First-principles data

[PBEsol] Sr3Cu2Ge3 (110) surface [No. 63], slab thickness = 7.9 Å: E_surf = 0.95 J/m^2
[r2SCAN] HfTaN [P4/nmm], (100) surface, 4.9 Å film: density of states within about 0.2 eV of the Fermi energy = 0.642 states/eV per atom
[BEEF-vdW] TiNi3Zn2 (10-10) surface [No. 164], slab thickness = 3.5 Å: density of states within about 0.2 eV of the Fermi energy = 0.587 states/eV per atom
[TM] SrMoNiP2 [No. 119], v_{P}^0, pure-element reservoirs, 25-atom supercell (remark: doubtful: it includes the strain energy of another functional's geometry): E_form = 3.87 eV
[vdW-DF-cx] Ca2Ni2Ge, (100) film, about 9 Å thick (on the ordered crystal's own axes): computed band gap Eg = 0.00 eV
[LDA] CaFeCoC2 [No. 119], Cd_{Ca}, 1 out of 5 (remark: doubtful: it includes the strain energy of another functional's geometry): substitution energy E_sub = 3.21 eV
[M05-2X] Cd2Zn5S5Te2 [R3m]: computed largest spacing between adjacent energy levels near the Fermi level = 3.367 eV, computed energy gap between occupied and unoccupied states = 3.367 eV
[PBEsol] ZrCuGaGe [P4/nmm], Li substituting for Cu, 1 in 8: density of states within about 0.4 eV of the Fermi energy = 0.471 states/eV per atom
[LDA] Sc3HfC2Sb2 [No. 156], Ti_{Sc} (site 2 of 3), 1 out of 12: density of states within about 0.4 eV of the Fermi energy = 0.464 states/eV per atom
[r2SCAN] PtB, (11-20)-oriented slab, approximately 9 Å thick, with Ni on the outermost Pt sites: workfunction = 4.88 eV
[PET-OMAD-S (machine-learned potential)] TiMo3 (010) surface [No. 65], slab thickness = 4.5 Å: E_surf = 2.58 J/m^2
[PET-OMAD-S (machine-learned potential)] Rh2Ag3AuZn6 [I4mm]: transverse sound velocity vt of the polycrystalline aggregate = 1.964 km/s, Debye characteristic temperature from elastic data = 269.9 K
[HSE06] YI3, v_{Y}^0 in a sheet, simulation box of 32 atoms: computed largest spacing between adjacent energy levels near the Fermi level = 1.492 eV, maximum local spin moment = 0.268 μ_B
[HSE06] sodalite-type Ca4Al6O13, S_{O} (3-fold site), 3.85% S doping: computed largest spacing between adjacent energy levels near the Fermi level = 4.863 eV, computed energy gap between occupied and unoccupied states = 4.863 eV
[rev-vdW-DF2] PtPd2Te6 [No. 164], C_{i}^0, pure-element reservoirs, 36-atom supercell (remark: doubtful: it includes the strain energy of another functional's geometry): E_form = 4.30 eV
[PET-OMAD-S (machine-learned potential)] BaSrAgB2S6 [Cm]: Debye characteristic temperature from elastic data = 217.4 K